## Zr$_3$IrRh$_2$Zn$_3$ (P31m)
HSE06 results
mean density of states in a window of roughly ±0.4 eV centred on E$_F$: 0.574 states/eV per atom

## SrCuAsF (P4/nmm), (100) face, 10.2 Å thick film
GGA-PBEsol results
workfunction: 3.6 eV

## Sc$_2$Ga$_3$Al$_3$N$_8$ (Pm), $\mathrm{Al_{Ga}}^{0}$ (site 1 of 3), 32-atom simulation cell, with respect to the elemental phases
r²SCAN results
defect formation energy: -1.9 eV

## HfNbTi$_2$O$_8$ (Pmm2), $\mathrm{N_{O}}$ (site 8 of 8), on 1 of 16 sublattice sites
HSE06 results
energy of substitution: 2.8 eV

## wurtzite InAs (P63mc), Li substituting for In, 1 in 18
r2SCAN+rVV10 results
energy of substitution: 1.1 eV

## Ag6SnSb (P4/mmm), Pb substituting for Sn, 1 in 4
r²SCAN results
energy of substitution: 0.2 eV

## SnGeSb$_4$Te$_8$ (C2/m), two-dimensional structure, 2L
HSE06@PBE results
ionisation energy: 4.7 eV

## Mg$_2$Pb$_3$S$_4$Se (R-3m), (11-20) face, 4.0 Å thick film
LAK results
ionisation energy: 5.5 eV

## WMoSSe$_3$ (P2/m), two-dimensional structure, 1-layer
optB88-vdW results
direction-averaged hole mass m$_h$ (harmonic mean): 0.542 mₑ

## TaNbMo$_2$ (P4/mmm), $\mathrm{W_{Ta}}$, on 1 of 8 sublattice sites
TM results
remark: doubtful: it includes the strain energy of another functional's geometry
energy of substitution: 0.2 eV

## InAlSe2 (Cc), (010) surface, 13.0 Å film
HISS results
ionisation energy: 5.5 eV

## WCr$_2$ (I4/mmm), (001) face, 17.6 Å thick film
GGA-PBEsol results
specific surface energy: 3.8 J/m^2

## Fe$_4$CoNiSn$_6$ (Immm)
GGA-PBEsol results
ΔH$_f$: -0.1 eV atom⁻¹

## ZrTiSi (P4/nmm), $\mathrm{N_{i}}^{0}$, 24 atoms/cell
GGA-PBEsol results
mean density of states in a window of roughly ±0.4 eV centred on E$_F$: 0.684 states/eV per atom

## Fe6Ga (R-3m), (0001) surface, 11.4 Å film
HSE06 results
remark: doubtful: it includes the strain energy of another functional's geometry
specific surface energy: 2.5 J/m^2

## MnHfSb$_2$ (P-3m1), (10-10) face, 6.9 Å thick film
GGA-PBEsol results
specific surface energy: 1.1 J/m^2